Co3Ga (Cmcm), spins ferromagnetic by r²SCAN (remark: doubtful) → V/N 11.6 A^3/atom
Co2 Mn1 Pb1 (Fm-3m), +1.5% uniaxial strain parallel to [001] by DFT-LDA → electronic density of states near the Fermi level (within about 0.2 eV) 0.380 states/eV per atom, Fermi velocity averaged over the Fermi surface 5.025 10⁵ m/s, degree of spin polarisation around EF 62.86 %, maximum local spin moment 3.066 μB